DFT results

Formula  Space group  Case  Method  Remark  Result
Bi<sub>4</sub>Y<sub>5</sub>Se  I4/m  (110) facet, 20.6 Å film  LDA  -  E<sub>vac</sub> − E<sub>F</sub> 3.7 eV
TiClI<sub>2</sub>  Ama2  -  rMS-RPBEl  doubtful: the cell's symmetry or starting geometry may have kept it from a lower structure  mean density of states in a window of roughly ±0.4 eV centred on E<sub>F</sub> 0.452 states/eV per atom; spin polarization near E<sub>F</sub> 93.93 %; largest on-site spin moment 0.915 μB
FeRb<sub>2</sub>F<sub>5</sub>  P4/mmm  neutral vacancy on the F sublattice (2-fold site), 32-atom cell  GGA-PBEsol  not the ground state  total magnetization of the cell 19 μB; largest on-site spin moment 4.045 μB
Pd<sub>3</sub>ScCa<sub>2</sub>As<sub>4</sub>  P-4m2  Ti at the Sc position, 1 in 4  r²SCAN  -  mean density of states in a window of roughly ±0.4 eV centred on E<sub>F</sub> 0.344 states/eV per atom